## ullmannite-type IrSbSe
DD-r2SCANH with spin-orbit coupling results
E_g^dir − E_g (DD-r2SCANH): 0.17 eV

## Bi4O5I2 (P2_1/c, monoclinic)
DD-r2SCANH with spin-orbit coupling results
E_g^dir − E_g (DD-r2SCANH): 0.18 eV

## AlGa2N3 (Imm2, orthorhombic)
DD-r2SCANH with spin-orbit coupling results
E_g^dir − E_g (DD-r2SCANH): 0.00 eV

## Cu2ZnSiTeS3 (Cm)
DD-r2SCANH with spin-orbit coupling results
E_g^dir − E_g (DD-r2SCANH): 0.03 eV

## defect chalcopyrite Ga2ZnS4 (I-4, tetragonal)
DD-r2SCANH with spin-orbit coupling results
E_g^dir − E_g (DD-r2SCANH): 0.00 eV

## NaInTe2 (I4/mcm)
DD-r2SCANH with spin-orbit coupling results
E_g^dir − E_g (DD-r2SCANH): 0.27 eV

## imiterite (Ag2HgS2) (P21/c)
DD-r2SCANH with spin-orbit coupling results
E_g^dir − E_g (DD-r2SCANH): 0.00 eV

## HfZnN2 (P3m1, trigonal)
DD-r2SCANH with spin-orbit coupling results
E_g^dir − E_g (DD-r2SCANH): 0.37 eV

## Ga2Li2SiS6 (Fdd2, orthorhombic)
DD-r2SCANH with spin-orbit coupling results
E_g^dir − E_g (DD-r2SCANH): 0.10 eV

## BaLi2SiTe4 (I-42m, tetragonal)
DD-r2SCANH with spin-orbit coupling results
E_g^dir − E_g (DD-r2SCANH): 0.00 eV

## InMg2CuSe4 (I-42m, tetragonal)
DD-r2SCANH with spin-orbit coupling results
E_g^dir − E_g (DD-r2SCANH): 0.00 eV

## GaLaTe2 (R-3m, rhombohedral)
DD-r2SCANH with spin-orbit coupling results
E_g^dir − E_g (DD-r2SCANH): 0.92 eV